Calculated properties

[MACE-MPA-0 (machine-learned potential)] Ba2 Cu1 Zn1 [Amm2]: lowest optical phonon frequency at Γ (imaginary shown as negative) = 56.91 1/cm
[DFT (PBEsol)] K2TlPO4 [Imm2]: lowest optical phonon frequency at Γ (imaginary shown as negative) = 28.22 1/cm